Simulation summary

formula; system; theory; remark; result
gas-phase protolysis Ru(EtCp)(dmpd) + N2H4 → Ru(NH2NH)(dmpd) + EtCpH; EtCpH: 1-ethylcyclopentadiene, dmpd: 2,4-dimethylpentadienyl; ωB97X-D3(BJ); -; "Ru-N distance (new bond, first product) 1.95 angstrom; MBO of the newly formed Ru–N bond in product 1 1.17; Hirshfeld partial charge on the Ru atom of the first product 0.34 e; newly formed H–C bond distance in product 2 1.11 angstrom; H-C Mayer BO (bond formed, product 2) 0.92"
the transition state of the gas-phase reaction Ru(cyclo[CHCHCHCHN])(EtCp) + SiH(NH2)3 → RuH(EtCp) + Si(NH2)3(cyclo[NCHCHCHCH]); "singlet path; second reactant: a molecular model of a hydride on nitride; surface modeled: silicon nitride"; ωB97X-D3(BJ); another of the model's groups binds in the highest saddle, which may lie too low; "length of the breaking Ru–N bond 2.20 angstrom; MBO of the breaking Ru–N bond 0.26; length of the breaking Si–H bond 1.76 angstrom; MBO of the breaking Si–H bond 0.49; Ru-H distance (forming bond) 1.69 angstrom; Ru–H Mayer bond order (forming bond) 0.44"
gas-phase protolysis Ru(C2H5)Cp(CO)2 + HN(CH3)2 → Ru(N(CH3)2)Cp(CO)2 + C2H6; -; ωB97X-D3(BJ); -; "Ru-N distance (new bond, first product) 2.07 angstrom; MBO of the newly formed Ru–N bond in product 1 0.82; Hirshfeld partial charge on the Ru atom of the first product 0.38 e; newly formed H–C bond distance in product 2 1.10 angstrom; H-C Mayer BO (bond formed, product 2) 0.98"
the product complex of the gas-phase oxygen transfer Ru(PhEt) + N2O → RuO(PhEt) + N2; "triplet; PhEt: ethylbenzene"; ωB97X-D3(BJ); -; "additional inter-reactant Ru–N bond distance 2.07 angstrom; Mayer bond order of the additional Ru–N bond between the two reactants 0.40; net charge of the first reactant fragment from Hirshfeld population analysis 0.36 e; total spin population on the atoms of the first reactant 1.13"
gas-phase protolysis Ru(C2H5)Cp(CO)2 + N2H4 → Ru(NH2NH)Cp(CO)2 + C2H6; -; ωB97X-D3(BJ); -; "Ru-N distance (new bond, first product) 2.06 angstrom; MBO of the newly formed Ru–N bond in product 1 0.96; Hirshfeld partial charge on the Ru atom of the first product 0.36 e; newly formed H–C bond distance in product 2 1.10 angstrom; H-C Mayer BO (bond formed, product 2) 0.98"